[PBEsol] WHfCrN3 in P3m1, #156, on the lattice of CrTiWN3: electronic DOS in a window of about ±0.2 eV centered on the Fermi energy = 0.411 states/eV per atom
[PBEsol] ZrSi2C3 in Imm2: lattice parameter along the a axis = 3.202 Å, cell length b = 9.935 Å, cell length c = 4.540 Å, density ρ = 4.219 g/cm^3, average distance from each atom to its closest neighbor = 1.928 Å
[LDA] CuZr2Sb3 in P-4m2: formation energy per atom = -0.5 eV atom⁻¹
[N12] Ti6SeO5 in P-62m, #189: wavenumber of the lowest-lying optical phonon at the Brillouin zone centre (negative if imaginary) = 176.2 cm^-1